We ran r²SCAN on MgIn2GeN4 (Pmn21) and found that its conduction-band density of states effective mass is 0.15 m0, its density of states effective mass of holes mdh is 2.13 m0, its minimum interband spacing to the next-higher band over near-edge electron states is 2.67 eV, its electron effective mass in the lightest direction is 0.16 m0, its electron effective mass in the heaviest direction is 0.16 m0 and its absolute CBM offset between spin channels is 0.00 eV.
When ZnB4O7 (Cmcm) is calculated with a calculation of effective masses (r2SCAN on HSE06's structure, without spin-orbit coupling), the conduction-band density of states effective mass is 0.70 m0, the density of states effective mass of holes mdh is 2.50 m0, the average hole effective mass is 1.58 m0, the minimum interband spacing to the next-higher band over near-edge electron states is 0.37 eV, the electron effective mass in the lightest direction is 0.50 m0 and the electron effective mass in the heaviest direction is 0.97 m0.
We ran r2SCAN, without spin-orbit coupling, at 300 K on kyanite (Al2SiO5) (P-1) and found that its conduction-band density of states effective mass is 0.42 m0 and its density of states effective mass of holes mdh is 4.59 m0.
We ran r2SCAN+rVV10, without spin-orbit coupling, at 300 K on C2LaLiN4 (#11) and found that its conduction-band density of states effective mass is 3.62 m0 and its density of states effective mass of holes mdh is 1.15 m0.
When aluminum selenide (#9) is calculated with r²SCAN, the conduction-band density of states effective mass is 0.25 m0, the density of states effective mass of holes mdh is 3.04 m0, the minimum interband spacing to the next-higher band over near-edge electron states is 0.43 eV, the electron effective mass in the lightest direction is 0.21 m0, the electron effective mass in the heaviest direction is 0.29 m0 and the absolute CBM offset between spin channels is 0.00 eV.
We ran a calculation of effective masses (r2SCAN on HSE06's structure, without spin-orbit coupling) on AlLa3S7Zn (#173) and found that its conduction-band density of states effective mass is 2.67 m0, its density of states effective mass of holes mdh is 1.84 m0, its average hole effective mass is 1.34 m0, its minimum interband spacing to the next-higher band over near-edge electron states is 0.11 eV, its electron effective mass in the lightest direction is 0.92 m0 and its electron effective mass in the heaviest direction is 3.03 m0.
When Al2SeSi (#122) is calculated with r²SCAN, the conduction-band density of states effective mass is 0.63 m0, the density of states effective mass of holes mdh is 2.28 m0, the minimum interband spacing to the next-higher band over near-edge electron states is 0.00 eV, the electron effective mass in the lightest direction is 0.39 m0, the electron effective mass in the heaviest direction is 0.46 m0 and the absolute CBM offset between spin channels is 0.00 eV.
We ran r²SCAN on Mg2N3V (#36) and found that its conduction-band density of states effective mass is 1.61 m0, its density of states effective mass of holes mdh is 3.58 m0, its minimum interband spacing to the next-higher band over near-edge electron states is 0.11 eV, its electron effective mass in the lightest direction is 0.74 m0, its electron effective mass in the heaviest direction is 3.15 m0 and its absolute CBM offset between spin channels is 0.00 eV.
When GeSiS4 (P21/c) is calculated with r²SCAN, the conduction-band density of states effective mass is 1.14 m0, the density of states effective mass of holes mdh is 5.13 m0, the minimum interband spacing to the next-higher band over near-edge electron states is 0.00 eV, the electron effective mass in the lightest direction is 0.26 m0, the electron effective mass in the heaviest direction is 5.00 m0 and the absolute CBM offset between spin channels is 0.00 eV.
We ran r²SCAN on Ra2Sc2O5 (Pbam) and found that its conduction-band density of states effective mass is 1.23 m0, its density of states effective mass of holes mdh is 6.01 m0, its minimum interband spacing to the next-higher band over near-edge electron states is 0.03 eV, its electron effective mass in the lightest direction is 0.81 m0, its electron effective mass in the heaviest direction is 2.16 m0 and its absolute CBM offset between spin channels is 0.00 eV.
When lithium hexafluoroniobate (#148) is calculated with r2SCAN+rVV10, the conduction-band density of states effective mass is 24.47 m0, the density of states effective mass of holes mdh is 34.76 m0, the minimum interband spacing to the next-higher band over near-edge electron states is 0.00 eV, the electron effective mass in the lightest direction is 15.94 m0, the electron effective mass in the heaviest direction is 22.33 m0 and the absolute CBM offset between spin channels is 0.00 eV.
When ordered MgSe0.2S0.8 (#139) is calculated with r²SCAN, the conduction-band density of states effective mass is 0.72 m0, the density of states effective mass of holes mdh is 3.13 m0, the minimum interband spacing to the next-higher band over near-edge electron states is 0.19 eV, the electron effective mass in the lightest direction is 0.36 m0, the electron effective mass in the heaviest direction is 0.37 m0 and the absolute CBM offset between spin channels is 0.00 eV.
When Cd2S3Zn (#36) is calculated with r2SCAN+rVV10, without spin-orbit coupling, at 300 K, the conduction-band density of states effective mass is 0.17 m0 and the density of states effective mass of holes mdh is 1.66 m0.
When LiScS2 (R-3m) is calculated with r2SCAN+rVV10, the conduction-band density of states effective mass is 1.57 m0, the density of states effective mass of holes mdh is 2.10 m0, the minimum interband spacing to the next-higher band over near-edge electron states is 1.95 eV, the electron effective mass in the lightest direction is 0.54 m0, the electron effective mass in the heaviest direction is 0.77 m0 and the absolute CBM offset between spin channels is 0.00 eV.
We ran r2SCAN+rVV10 on orthorhombic lithium thiogallate and found that its conduction-band density of states effective mass is 0.45 m0, its density of states effective mass of holes mdh is 1.37 m0, its minimum interband spacing to the next-higher band over near-edge electron states is 0.36 eV, its electron effective mass in the lightest direction is 0.38 m0, its electron effective mass in the heaviest direction is 0.62 m0 and its absolute CBM offset between spin channels is 0.00 eV.
When ordered ZnSe0.2S0.8 (#119) is calculated with a calculation of effective masses (r2SCAN on HSE06's structure, without spin-orbit coupling), the conduction-band density of states effective mass is 0.18 m0, the density of states effective mass of holes mdh is 1.85 m0, the average hole effective mass is 0.80 m0, the minimum interband spacing to the next-higher band over near-edge electron states is 1.23 eV, the electron effective mass in the lightest direction is 0.19 m0 and the electron effective mass in the heaviest direction is 0.19 m0.
We ran r2SCAN+U+rVV10, without spin-orbit coupling, at 300 K on perovskite CrInO3 and found that its conduction-band density of states effective mass is 0.35 m0 and its density of states effective mass of holes mdh is 3.95 m0.
We ran r²SCAN on ordered In0.5Ga1.5O3 (#8) and found that its conduction-band density of states effective mass is 0.25 m0, its density of states effective mass of holes mdh is 7.49 m0, its minimum interband spacing to the next-higher band over near-edge electron states is 3.64 eV, its electron effective mass in the lightest direction is 0.25 m0, its electron effective mass in the heaviest direction is 0.25 m0 and its absolute CBM offset between spin channels is 0.00 eV.
We ran r²SCAN on ilmenite sodium bismuthate (#148) and found that its conduction-band density of states effective mass is 0.40 m0, its density of states effective mass of holes mdh is 25.22 m0, its minimum interband spacing to the next-higher band over near-edge electron states is 2.36 eV, its electron effective mass in the lightest direction is 0.37 m0, its electron effective mass in the heaviest direction is 0.52 m0 and its absolute CBM offset between spin channels is 0.00 eV.
We ran r2SCAN+rVV10, without spin-orbit coupling, at 300 K on AgKS4Y2 (#63) and found that its conduction-band density of states effective mass is 1.80 m0 and its density of states effective mass of holes mdh is 1.23 m0.
We ran r²SCAN on CaO5Zn4 (#156) and found that its conduction-band density of states effective mass is 0.39 m0, its density of states effective mass of holes mdh is 2.65 m0, its minimum interband spacing to the next-higher band over near-edge electron states is 0.58 eV, its electron effective mass in the lightest direction is 0.25 m0, its electron effective mass in the heaviest direction is 2.79 m0 and its absolute CBM offset between spin channels is 0.00 eV.
When Sr16Co7InNb8O48 (Fm-3m) is calculated with r2SCAN+U, without spin-orbit coupling, at 300 K, the conduction-band density of states effective mass is 2.81 m0 and the density of states effective mass of holes mdh is 13.56 m0.
We ran r2SCAN+rVV10 on As2CaO6 (#162) and found that its conduction-band density of states effective mass is 0.48 m0, its density of states effective mass of holes mdh is 17.35 m0, its minimum interband spacing to the next-higher band over near-edge electron states is 1.61 eV, its electron effective mass in the lightest direction is 0.43 m0, its electron effective mass in the heaviest direction is 0.66 m0 and its absolute CBM offset between spin channels is 0.00 eV.
We ran r2SCAN+rVV10 on Li2CdSnS4 (Pmn21) and found that its conduction-band density of states effective mass is 0.29 m0, its density of states effective mass of holes mdh is 2.17 m0, its minimum interband spacing to the next-higher band over near-edge electron states is 0.51 eV, its electron effective mass in the lightest direction is 0.24 m0, its electron effective mass in the heaviest direction is 0.35 m0 and its absolute CBM offset between spin channels is 0.00 eV.
When BeCd4S5 (#82) is calculated with r²SCAN, the conduction-band density of states effective mass is 0.20 m0, the density of states effective mass of holes mdh is 2.42 m0, the minimum interband spacing to the next-higher band over near-edge electron states is 2.79 eV, the electron effective mass in the lightest direction is 0.20 m0, the electron effective mass in the heaviest direction is 0.21 m0 and the absolute CBM offset between spin channels is 0.00 eV.
We ran r²SCAN on Cd4ZnS5 (R3m) and found that its conduction-band density of states effective mass is 0.17 m0, its density of states effective mass of holes mdh is 1.88 m0, its minimum interband spacing to the next-higher band over near-edge electron states is 0.99 eV, its electron effective mass in the lightest direction is 0.17 m0, its electron effective mass in the heaviest direction is 0.17 m0 and its absolute CBM offset between spin channels is 0.00 eV.
When Dy3NTe3 (#14) is calculated with r2SCAN+rVV10, the conduction-band density of states effective mass is 1.60 m0, the density of states effective mass of holes mdh is 0.52 m0, the minimum interband spacing to the next-higher band over near-edge electron states is 0.08 eV, the electron effective mass in the lightest direction is 0.69 m0, the electron effective mass in the heaviest direction is 1.56 m0 and the absolute CBM offset between spin channels is 0.00 eV.
When ordered Mg0.8Zn0.2O (#12) is calculated with r²SCAN, the conduction-band density of states effective mass is 0.35 m0, the density of states effective mass of holes mdh is 3.22 m0, the minimum interband spacing to the next-higher band over near-edge electron states is 4.15 eV, the electron effective mass in the lightest direction is 0.36 m0, the electron effective mass in the heaviest direction is 0.36 m0 and the absolute CBM offset between spin channels is 0.00 eV.
When Sc2Ti2O7 (I-4) is calculated with r2SCAN+rVV10, the conduction-band density of states effective mass is 8.07 m0, the density of states effective mass of holes mdh is 2.35 m0, the minimum interband spacing to the next-higher band over near-edge electron states is 0.04 eV, the electron effective mass in the lightest direction is 3.34 m0, the electron effective mass in the heaviest direction is 22.14 m0 and the absolute CBM offset between spin channels is 0.00 eV.
We ran r2SCAN+rVV10 on Rb2W(O2)4 (P21/c) and found that its conduction-band density of states effective mass is 9.86 m0, its density of states effective mass of holes mdh is 11.37 m0, its minimum interband spacing to the next-higher band over near-edge electron states is 0.00 eV, its electron effective mass in the lightest direction is 10.52 m0, its absolute CBM offset between spin channels is 0.00 eV and its CB to CB+1 separation ΔE at the CBM k-point is 0.03 eV.
We ran a calculation of effective masses (r2SCAN on HSE06+D3's structure, without spin-orbit coupling) on Bi2In4S9 (#11) and found that its conduction-band density of states effective mass is 0.76 m0, its density of states effective mass of holes mdh is 3.07 m0, its average hole effective mass is 1.68 m0, its minimum interband spacing to the next-higher band over near-edge electron states is 0.06 eV, its electron effective mass in the lightest direction is 0.25 m0 and its me* (r2SCAN, heaviest direction) is 0.94 m0.
We ran r2SCAN+rVV10, without spin-orbit coupling, at 300 K on thulium pentaphosphide (#11) and found that its conduction-band density of states effective mass is 0.70 m0 and its density of states effective mass of holes mdh is 0.71 m0.